orthorhombic SiGe (Pmma, No. 51) (2 + 2 superlattice) was studied in DFT-r2SCAN, where its computed band gap equals 0.58 eV. As measured, Si0.5Ge0.5 (alloy, amorphous) has an optical gap of 1.43 eV (film, hydrogenated a-Si,Ge:H, about 50 at.% Ge, magnetron sputtered, Tauc plot).

Within DFT-PBE, tetragonal CsNaS (P4/nmm, No. 129) is found to have a highest zone-centre vibration of the computed cell of 207.6 cm⁻¹.

Ta3CN2 (P-6m2) was studied in PET-OMat-S (machine-learned potential), where its volume equals 11.1 Å³/atom.

Within GFN1-xTB (tight binding), trigonal SnGeSi6 (P3m1, No. 156) (1 + 1 superlattice) is found to have a volume of 23.3 Å³/atom.

Within DFT (LDA), orthorhombic Ge2N2O (Cmc21, No. 36) is found to have an electron effective mass of 0.33 m_e.

Within PBE+D3(BJ), a nanosheet of SbGaSe2Te (two layers, parallel, Se over Se) is found to have a lattice constant a of 3.928 Å, a mean distance to the nearest neighbour of 2.763 Å, a height between the outermost atoms of 16.08 Å and a spacing of the two layers' centres of 9.457 Å.

trigonal CdZn3Se2Te2 (P3m1, No. 156) was studied in DFT-r2SCAN, where its hole mass (harmonic mean over directions) equals 0.301 m_e.

Within revPBE, VO2(R) is found to have a density of states within about 0.4 eV of the Fermi level of 0.514 states/eV per atom, a spin polarisation near the Fermi level of 83.70 % and a largest spin moment on one atom of 0.829 μB.

A nanosheet of SnSSe (two layers, turned 180°, Se over S) was studied in PBEsol+D3, where its computed band gap equals 0.53 eV.

tetragonal KLaTiRuO6 (P4/mmm, No. 123) (2 + 2 superlattice) was studied in MACE-MPA-0 (machine-learned potential), where its elastic constant C44 equals 71.72 GPa, its Poisson's ratio (Hill average) equals 0.313, its longitudinal speed of sound in a polycrystal equals 6.926 km/s, its transverse speed of sound in a polycrystal equals 3.611 km/s and its elastic Debye temperature equals 518.5 K.

Within GFN1-xTB (tight binding), AlAs is found to have a bulk modulus of 67 GPa. Experiment gives AlAs (F-43m) a bulk modulus of 77 GPa (zincblende).

Within PBE+D3(BJ), hexagonal TaWS4 (P-6m2, No. 187) is found to have a density of states within about 0.4 eV of the Fermi level of 0.329 states/eV per atom.